monoclinic HfO2 (P21/c), Si on Hf's site next to Zr on Hf's site, charge -1, C1 symmetry, atom: the defect's Si, with 3 O as neighbours
functional: r²SCAN
on-site force constant along the stiffest axis (all other atoms fixed): 33.2 eV/Å²
on-site IFC (intermediate axis, other atoms fixed): 25.1 eV/Å²
smallest eigenvalue of the on-site force-constant matrix with all other atoms held fixed: 20.3 eV/Å²

zinc-blende GaP (F-43m), Mg on Ga's site next to interstitial H, charge 0, Cs symmetry, atom: the defect's H, with 1 P and 1 Mg as neighbours
functional: r²SCAN
remark: the cell may be too small
on-site force constant along the stiffest axis (all other atoms fixed): 23.1 eV/Å²
on-site IFC (intermediate axis, other atoms fixed): 1.15 eV/Å²
smallest eigenvalue of the on-site force-constant matrix with all other atoms held fixed: 0.52 eV/Å²
harmonic ZPE(H) − ZPE(D): 61 meV

monoclinic zirconium dioxide (P2_1/c), Si–Si complex (Si_Zr–Si_Zr), charge 0, C1 symmetry, atom: the defect's Si with the shorter distance to its nearest O, with 4 O as neighbours
functional: r²SCAN
on-site force constant along the stiffest axis (all other atoms fixed): 48.6 eV/Å²
on-site IFC (intermediate axis, other atoms fixed): 40.5 eV/Å²
smallest eigenvalue of the on-site force-constant matrix with all other atoms held fixed: 29.5 eV/Å²

wurtzite gallium(III) nitride, B–Cd complex (B_Ga–Cd_Ga), charge -1, C1 symmetry, atom: the defect's B, with 4 N as neighbours
functional: r²SCAN
on-site force constant along the stiffest axis (all other atoms fixed): 20.6 eV/Å²
on-site IFC (intermediate axis, other atoms fixed): 14.7 eV/Å²
smallest eigenvalue of the on-site force-constant matrix with all other atoms held fixed: 13.4 eV/Å²